First-principles data

GGA-PBEsol gives the Cs2KCrBr6(110) surface [No. 225] (11.8-Å-thick slab) a magnetic moment of 0.30 μB/atom.
r²SCAN predicts that the Sc4CoNi3(110) surface [No. 123] (4.4-Å-thick slab) has a magnetic moment of 0.02 μB/atom.
HISS predicts that CrRh2Te4 [No. 12] has a magnetic moment of 0.58 μB/atom.
BEEF-vdW predicts that PdFeCu3Ni2 [P1] has a magnetic moment of 0.55 μB/atom.
LDA+U gives BaSrCrNbO6 [No. 216] (remark: not the ground state) a magnetic moment of 0.30 μB/atom.
r2SCAN+D3(BJ) gives a two-dimensional (2D) nanosheet of Hf2Ti2VSe10 [No. 12] (thickness 1 layer) a magnetic moment of 0.09 μB/atom.
LDA predicts that K2MoCl4Br2 [No. 12] has a magnetic moment of 0.22 μB/atom.
optB88-vdW gives RuAg6IrPd [Imm2] a magnetic moment of 0.25 μB/atom.
GGA-PBEsol predicts that the Co2NiCu(100) surface [No. 119] (7.0-Å-thick slab) has a magnetic moment of 1.01 μB/atom.
HSE12 gives CrSCl [Pmmn] a magnetic moment of 1.00 μB/atom.
vdW-DF-C09 gives the (110) surface of RbKMnF6 [F-43m] (5.9 Å film) a magnetic moment of 0.33 μB/atom.
r²SCAN predicts that the Mn3Rh2Pt(10-10) surface [No. 164] (3.7-Å-thick slab) has a magnetic moment of 2.46 μB/atom.
GGA-PBEsol predicts that the Fe4Ni5(010) surface [No. 71] (4.4-Å-thick slab) (remark: doubtful: a label or description may not fit the structure that was computed) has a magnetic moment of 1.72 μB/atom.
r2SCAN+rVV10 predicts that YCuMnTe3 [No. 63] has a magnetic moment of 0.83 μB/atom.
r²SCAN predicts that the MoRhCo2(11-20) surface [No. 156] (4.0-Å-thick slab) has a magnetic moment of 1.14 μB/atom.
GGA-PBEsol gives VCrRu2 [No. 123] a magnetic moment of 0.62 μB/atom.